Calculated properties

Ca2MgPdCd [Imm2] | PBEsol | volumetric mass density: 4.340 g/cm³ | mean nearest-neighbour distance: 2.891 Å | lattice parameter a: 4.478 Å | lattice constant b: 9.038 Å | lattice constant c: 6.112 Å | avg. NN distance at the Cd site (3 neighbors): 2.865 Å
CdH2 [Fm-3m] | r2SCAN | volumetric mass density: 5.852 g/cm³ | mean nearest-neighbour distance: 2.193 Å | lattice parameter a: 5.064 Å | avg. NN distance at the Cd site (8 neighbors): 2.193 Å
CoRu5NbTa [Pmm2] | PBE | volumetric mass density: 12.14 g/cm³ | mean nearest-neighbour distance: 2.700 Å | lattice parameter a: 3.859 Å | lattice constant b: 3.863 Å | lattice constant c: 7.689 Å | avg. NN distance at the Co site (12 neighbors): 2.706 Å
SiSn [Fm-3m] | PBEsol | volumetric mass density: 5.612 g/cm³ | mean nearest-neighbour distance: 2.790 Å | lattice parameter a: 5.580 Å | minimum Sn–neighbor distance d_min: 2.790 Å